crystal  case  theory  remark  ionisation energy (face with the higher vacuum level) [eV]  ionisation energy (face with the lower vacuum level) [eV]  electron affinity (face with the higher vacuum level) [eV]  electron affinity (face with the lower vacuum level) [eV]  computed band gap (counting any surface states) [eV]
a free-standing (001) film of 6 cation layers cut from monoclinic (P21/c) ZrO2  2×1 cell, bare, doped with 2 Dy for Zr and 1 O vacancy per 54 Å² cell, dopants in the middle layers  one-shot HSE06 on r²SCAN+rVV10 orbitals and geometries  not checked against measurements; includes the doped film's leaving its phase; the k-mesh can miss a band edge; 4f levels left out  8.84  8.80  3.39  3.36  5.44